Crystal & Symmetry & Case & Method & Remark & Formation energy [eV/atom] \\
\hline
P2WO6 & Cmce & - & LDA & - & -2.04 \\
cubic PbZrBa$_2$O$_6$ & Fm$\bar{3}$m & - & PBEsol & - & -2.63 \\
tetragonal BiScBa$_2$O$_6$ & P4/mmm & - & PBE & - & -2.35 \\
RuCoNiSi6 & I4mm & - & PBE & - & -0.38 \\
La5Fe4AuAl15 & I4mm & - & PBE & - & -0.36 \\
cubic GaAuK$_2$Cl$_6$ & Fm$\bar{3}$m & - & PBEsol & - & -1.25 \\
trigonal MoW$_3$S$_5$Se$_3$ & P3m1 & - & r2SCAN & doubtful: it includes the strain energy of another functional's geometry & -0.81 \\
tetragonal CoCdF$_4$ & P4/mmm & - & LDA & - & -1.97 \\
InSbSeTe2 & R3m & - & PBE+D3(BJ) & - & -0.25 \\
hexagonal Ta$_3$HfN$_4$ & P$\bar{6}$m2 & - & SCAN & doubtful: it includes the strain energy of another functional's geometry & -1.36 \\
trigonal Ga$_2$In$_2$SSe$_3$ & P3m1 & - & rev-vdW-DF2 & doubtful: it includes the strain energy of another functional's geometry & -0.54 \\
hexagonal NbVS$_4$ & P$\bar{6}$m2 & - & PBE+D3(BJ) & - & -1.06 \\
rhombohedral Al1 Bi2 Fe1 O6 & R3 & - & r2SCAN & not the ground state & -1.89 \\
tetragonal RuCaO$_2$S & P4/mmm & - & SevenNet-l3i5 (machine-learned potential) & - & -1.26 \\
trigonal Zn$_5$MgO$_6$ & P3m1 & - & PBE+D3(BJ) & - & -1.62 \\
Ge2BiSbTe5 & P1 & P1 order with 33% unlike pairs & PET-MAD-S 1.6 (machine-learned potential) & - & -0.09 \\
Ga4NP2As & R3m & - & PET-OMat-S (machine-learned potential) & - & -0.23 \\
cubic TlO$_4$I & F$\bar{4}$3m & - & PBE & doubtful & -0.29 \\
orthorhombic Zn$_3$Sn$_2$O$_5$ & Imm2 & - & PBE+D3(BJ) & doubtful: it includes the strain energy of another functional's geometry & -1.22 \\
Ca4AsBiO & I4mm & - & WC & doubtful: it includes the strain energy of another functional's geometry & -1.66 \\
monoclinic RuTaO$_4$ & P2$_1$/c & - & r2SCAN & doubtful: it includes the strain energy of another functional's geometry & -2.06 \\
LiNbNCl & P-6m2 & - & r2SCAN+D3(BJ) & - & -1.08 \\
cubic CeOS & F$\bar{4}$3m & - & PBE & - & -2.16 \\
Pt2HgS3 & P-3m1 & - & MACE-MPA-0 (machine-learned potential) & - & -0.35 \\